Simulation summary

## Ta$_4$Nb$_2$V (space group Cmmm)
BLYP results
density of states within about 0.4 eV of the Fermi level: 1.057 states/eV per atom

## Fe2SnSi (space group Immm)
LDA results
density of states within about 0.4 eV of the Fermi level: 0.699 states/eV per atom

## Ti$_3$CuRh$_2$ (space group P4/mmm)
BEEF-vdW results
density of states within about 0.4 eV of the Fermi level: 1.228 states/eV per atom

## ordered Sr$_{0.5}$Ca$_{1.5}$Ag$_3$In (space group Pm)
r2SCAN results
density of states within about 0.4 eV of the Fermi level: 0.500 states/eV per atom
highest zone-centre vibration of the computed cell: 175.8 cm⁻¹
energy of mixing from Sr2Ag3In and Ca2Ag3In in the Cm structure: 4.035 meV/atom

## ordered In$_{0.25}$Ga$_{0.25}$Al$_{0.5}$Sb$_{0.75}$As$_{0.25}$ (space group Cm)
HSE06 results
density of states within about 0.4 eV of the Fermi level: 0.387 states/eV per atom

## Ga$_2$B$_2$N$_2$SbAs (space group Cm)
HISS results
density of states within about 0.4 eV of the Fermi level: 0.028 states/eV per atom
energy of mixing from GaBNSb and GaBNAs in the P3m1 structure: 22.13 meV/atom

## K$_2$SrCdNiS$_4$ (space group Cm)
PBEsol results
density of states within about 0.4 eV of the Fermi level: 0.398 states/eV per atom
spin polarisation near the Fermi level: -55.12 %
largest spin moment on one atom: 1.165 μB
energy of mixing from K2SrCd2S4 and K2SrNi2S4 in the C2/m structure: 58.96 meV/atom

## ordered VMo$_{0.25}$W$_{0.75}$ (space group Fmmm)
PBEsol results
density of states within about 0.4 eV of the Fermi level: 0.917 states/eV per atom
shear modulus (Hill average): 86.12 GPa
Young's modulus (Hill average): 232.2 GPa
highest zone-centre vibration of the computed cell: 314.9 cm⁻¹
energy of mixing from VMo and VW in the Cmmm structure: 0.597 meV/atom
Poisson's ratio (Hill average): 0.348

## BaSn2 (space group P63/mmc)
HSEsol+SOC results
density of states within about 0.4 eV of the Fermi level: 0.239 states/eV per atom

## TiMoHfC$_3$ (space group P3m1)
r2SCAN results
density of states within about 0.4 eV of the Fermi level: 0.331 states/eV per atom

## MgAuAl (space group F$\bar{4}$3m)
BEEF-vdW results
density of states within about 0.4 eV of the Fermi level: 0.395 states/eV per atom
highest zone-centre vibration of the computed cell: 250.2 cm⁻¹

## Hf3NbRu2 (space group I-4m2)
HISS results
density of states within about 0.4 eV of the Fermi level: 0.449 states/eV per atom

## Sc4HfTiIn6 (space group I4/mmm)
HISS results
remark: doubtful: the cells may be in different spin or electronic states, so their differences needn't come from the stated change
density of states within about 0.4 eV of the Fermi level: 0.316 states/eV per atom

## ordered SrRu$_2$Si$_{1.5}$Ge$_{0.5}$ (space group Amm2)
HISS results
density of states within about 0.4 eV of the Fermi level: 0.161 states/eV per atom
energy of mixing from SrRu2Ge2 and SrRu2Si2 in the I4/mmm structure: -4.482 meV/atom

## Sc2MnAgC (space group P4/mmm), +1% uniaxial strain along [001]
HSE06 results
density of states within about 0.4 eV of the Fermi level: 0.426 states/eV per atom
largest spin moment on one atom: 3.642 μB
energy relative to the unstrained cell: 0.957 meV/atom
uniaxial stress, positive in tension: 1.765 GPa

## Hf$_2$V (space group P4/nmm)
HSEsol results
density of states within about 0.4 eV of the Fermi level: 0.799 states/eV per atom